Crystal	Space group	Case	Theory	Remark	Result
orthorhombic Mn-V-Rh compound MnVRh<sub>10</sub>	Imm2, No. 44	-	DFT (PBEsol)	not the ground state	total magnetic moment per atom 0.11 μB/atom
monoclinic Nb-Ta-W compound NbTa<sub>2</sub>W<sub>8</sub>	C2/m, No. 12	-	HISS	-	electronic DOS in a window of about ±0.4 eV centered on the Fermi energy 0.342 states/eV per atom
orthorhombic TlSbF<sub>8</sub>	Amm2, No. 38	-	HSE06 hybrid DFT	-	E<sub>form</sub> -2.08 eV/atom
monoclinic CsIBr	C2/m, No. 12	C2/m ordering, 50% unlike pairs	RPA@r2SCAN	-	relative energy vs. the Cm ordering with 100% heteroatomic pairs -54.69 meV atom⁻¹